CaGd5Y2N8 (space group I4/mmm, no. 139), neutral missing N atom, in the nitrogen-rich limit; DFT (r2SCAN); formation energy 0.55 eV
CuNi14CoTh16N32 (space group I4/m, no. 87), neutral missing N atom, in the nitrogen-rich limit; DFT (r2SCAN); formation energy 0.40 eV
Tm11Sb2Te20 (space group P2/m), neutral Te vacancy, Te-rich; r2SCAN+rVV10; formation energy 0.52 eV
Zn24S23 (space group Pm, no. 6), neutral missing Zn atom, in the zinc-rich limit; DFT (r2SCAN); formation energy 0.57 eV